DFT results

Q: What does DFT (r2SCAN) give for Mn5GeB2 [I4/mcm, No. 140]?
A: The magnetic moment per atom is 1.33 Bohr magnetons per atom.

Q: What does DFT (r2SCAN) give for WScBa2O5N [I4mm, No. 107]?
A: The formation enthalpy is -2.90 eV per atom.